PBEsol gives C diffusion along the coincidence interface of Ru(0001) with N-terminated WC-type TaN(0001) (near-coincidence 16:13 cell, rotated through 13.9°, TaN layer under 2.2% and 2.2% in-plane strain) (remark: the same calculation in r2SCAN missed its lab check; an idealized interface) a diffusion barrier of interstitial C along [2-1-10] of 1.65 eV and a diffusion barrier of interstitial C along [01-10] of 1.65 eV.
r2SCAN+rVV10 gives C diffusion along the coincidence interface of Mo(110) with two sheets of graphene (supercell with 16:22 surface unit cells, rotation angle 6.2°, in-plane strains in graphene of -0.1% and -2.6%) (remark: the same calculation in r2SCAN missed its lab check; an idealized interface; some host atoms leave their sites in the lowest form) a diffusion barrier of interstitial C along [-111] of 1.89 eV and a diffusion barrier of interstitial C along [1-12] of 1.89 eV.
RPBE predicts that C diffusion along the Σ17 (410)[001] symmetric tilt grain boundary in fcc Cu (remark: the same calculation in r2SCAN missed its lab check) has a diffusion barrier of interstitial C along [001] of 0.63 eV and a diffusion barrier of interstitial C along [1-40] of 1.25 eV.
PBEsol predicts that carbon grain boundary diffusion in fcc rhodium at the Σ9 (114)[1-10] symmetric tilt GB (remark: the same calculation in r2SCAN missed its lab check) has a diffusion barrier of interstitial C along [1-10] of 0.91 eV and a diffusion barrier of interstitial C along [22-1] of 2.20 eV.